DFT results

Calculations on AgIn3SbAsSe2 (space group Pm, no. 6) (2:2 superlattice) with PET-OMAD-S (machine-learned potential) yield a Hill-averaged shear modulus GH of 17.13 GPa, a VRH-averaged elastic modulus E of 45.97 GPa, a Hill-averaged Poisson ratio of 0.342, a vL (polycrystal) of 3.530 km s⁻¹, a transverse acoustic velocity vT in polycrystalline form of 1.731 km s⁻¹ and a θD from the mean sound velocity of 187.7 K. With PBEsol, we obtain for SmSc2Pd3 (space group P4/mmm) a ρ_calc of 8.199 g/cm3, a mean nearest-neighbour distance of 2.833 Å, a cell parameter a of 3.314 Å, a lattice parameter c of 10.32 Å and an average distance from Sm to its 14 nearest neighbors of 3.246 Å.